Simulation summary

Crystal & Space group & Case & Method & Remark & Result \\
\hline
monoclinic LaScNi$_2$Sn$_2$ & #12 & - & HSE06 & - & average DOS within approximately ±0.4 eV of the Fermi level 0.363 states/eV per atom \\
YPdGa2 & Cmcm & neutral Pd vacancy, 32-atom cell & WC & - & average DOS within approximately ±0.4 eV of the Fermi level 0.457 states/eV per atom \\
monoclinic SrZnSn$_2$ & #11 & Ga-for-Zn substitution, Ga doping level: 25% & r2SCAN+SOC & - & average DOS within approximately ±0.4 eV of the Fermi level 0.222 states/eV per atom \\
tetragonal WPd$_6$In & #123 & neutral Pd-site vacancy (next to 2 In, 8 Pd and 2 W), simulation box of 32 atoms & PBEsol & - & average DOS within approximately ±0.4 eV of the Fermi level 0.645 states/eV per atom \\
orthorhombic Ca$_3$Pt$_3$Cu & #63 & neutral Ca-site vacancy (14-fold site), simulation box of 42 atoms & HSE06 & - & average DOS within approximately ±0.4 eV of the Fermi level 0.317 states/eV per atom \\
trigonal Rh$_5$Co$_7$ & #156 & Ag-for-Rh substitution (site 4 of 5), Ag doping level: 6.67% & HISS & doubtful: the run may have ended in a false, metastable or unconverged electronic or spin state & average DOS within approximately ±0.4 eV of the Fermi level 0.371 states/eV per atom; spin polarization near E$_F$ -17.85 %; total spin moment m$_s$ of the cell 52.74 μB \\
tetragonal ordered RuGe$_{0.125}$Si$_{0.875}$ & #123 & Sb-for-Si substitution (site 5 of 5), Sb doping level: 7.14% & optB88-vdW & - & average DOS within approximately ±0.4 eV of the Fermi level 0.228 states/eV per atom \\
orthorhombic ordered UMo$_{0.5}$W$_{0.5}$B$_4$ & #38 & - & LDA & - & average DOS within approximately ±0.4 eV of the Fermi level 0.800 states/eV per atom \\
orthorhombic Mn$_2$Ni$_5$Si & #55 & - & HSE06 & - & average DOS within approximately ±0.4 eV of the Fermi level 0.211 states/eV per atom; spin polarization near E$_F$ 6.52 %; largest local spin magnetic moment μ$_{spin}$ 3.931 μB \\
monoclinic Co$_3$NiGe$_8$ & #5 & - & r2SCAN+rVV10 & - & average DOS within approximately ±0.4 eV of the Fermi level 0.316 states/eV per atom \\
cubic BaOsO$_3$ & #221 & - & r2SCAN+D3(BJ) & - & average DOS within approximately ±0.4 eV of the Fermi level 0.347 states/eV per atom; spin polarization near E$_F$ -25.26 %; largest local spin magnetic moment μ$_{spin}$ 0.993 μB \\
C54-titanium disilicide & - & - & r2SCAN & - & average DOS within approximately ±0.4 eV of the Fermi level 0.338 states/eV per atom \\
rhombohedral Ti$_3$AlC & #166 & Se-for-C substitution, site fraction 1/7 & PBEsol & - & average DOS within approximately ±0.4 eV of the Fermi level 0.813 states/eV per atom \\
tetragonal KReCl$_4$F$_2$ & #139 & - & r2SCAN & - & average DOS within approximately ±0.4 eV of the Fermi level 0.410 states/eV per atom; spin polarization near E$_F$ 99.99 %; largest local spin magnetic moment μ$_{spin}$ 1.647 μB \\
rhombohedral Sc$_4$IrCo$_2$ & #166 & neutral Co-site vacancy, simulation box of 28 atoms & LDA & - & average DOS within approximately ±0.4 eV of the Fermi level 0.632 states/eV per atom \\
monoclinic SrPd$_3$P & #6 & Se-for-P substitution, site fraction 1/6 & r2SCAN & - & average DOS within approximately ±0.4 eV of the Fermi level 0.313 states/eV per atom \\
Sr3Ag11 & C2/m & - & r2SCAN & - & average DOS within approximately ±0.4 eV of the Fermi level 0.321 states/eV per atom \\
trigonal SnPt$_3$SSe$_7$ & #156 & neutral Pt-site vacancy (site 3 of 3), simulation box of 48 atoms & LDA & - & average DOS within approximately ±0.4 eV of the Fermi level 0.308 states/eV per atom \\
Pt7Cu & Fm-3m & Ag substituting for Pt (next to 12 Pt), 1 in 28 & WC & - & average DOS within approximately ±0.4 eV of the Fermi level 1.151 states/eV per atom \\
tetragonal ZrCuSi$_2$ & #129 & Au-for-Cu substitution, site fraction 1/8 & PBEsol & - & average DOS within approximately ±0.4 eV of the Fermi level 0.375 states/eV per atom \\
Sc2Cu4Al5Ga & Cmmm & - & HSE06 & - & average DOS within approximately ±0.4 eV of the Fermi level 0.241 states/eV per atom; highest phonon frequency at q = 0 for the cell used in the calculation 511.2 cm-1; enthalpy of mixing ΔH$_{mix}$ from the P6/mmm end members ScCu$_2$Al$_3$ and ScCu$_2$Ga$_3$ -6.177 meV atom⁻¹ \\
Cr3Si-type Ti$_3$Pt & - & Pd-for-Pt substitution, site fraction 1/8 & PBEsol & - & average DOS within approximately ±0.4 eV of the Fermi level 1.223 states/eV per atom \\
tetragonal HfTaNbC$_3$ & #99 & neutral C-site vacancy (next to 4 Nb and 2 Ta), simulation box of 48 atoms & MS-PBEl & - & average DOS within approximately ±0.4 eV of the Fermi level 0.284 states/eV per atom \\
Chevrel phase CaMo$_6$S$_8$ & - & - & SCAN+rVV10 & - & average DOS within approximately ±0.4 eV of the Fermi level 0.512 states/eV per atom \\